Crystal  Case  Method  Remark  d(O–H) of the new bond in the product [Å]
amorphous SiO2 with 1.4 free OH per nm²  etch step (*O)SiF3 + HF(g) → *OH + SiF4(g) (HF breaking the last Si-O back bond; once the site has reacted with 2 HF), at the Si that starts bonded to F at 1.56, F at 1.57, F at 1.58 and O at 1.59 Å, whose 1.59 Å bond breaks, 1.45 nm² cell  r2SCAN+rVV10  one patch of a glass that a learned potential made; one site of one small amorphous model; the surface is metastable, as it has a lower form  0.96